Calculated properties

Mg₂LiF₅ (space group No. 9) by DFT (r2SCAN) -> net moment 0.00 μB per atom
IrSbSe (space group No. 29) by DFT (r2SCAN) -> net moment 0.00 μB per atom
titanium(III) chloride (space group No. 15) by r2SCAN+U+rVV10 -> net moment 0.25 μB per atom
Ru₂ZnO₆ (space group No. 136) by DFT (r2SCAN) -> net moment 0.00 μB per atom
bismuth trioxide (space group No. 60) by DFT-PBEsol -> net moment 0.00 μB per atom
KBeP (space group P63/mmc) by DFT (r2SCAN) -> net moment 0.00 μB per atom
WMnCo2 (space group Fm-3m) by DFT (r2SCAN) -> net moment 1.67 μB per atom
Bi₂CaSe₂S₂ (space group No. 166) by DFT (r2SCAN) -> net moment 0.00 μB per atom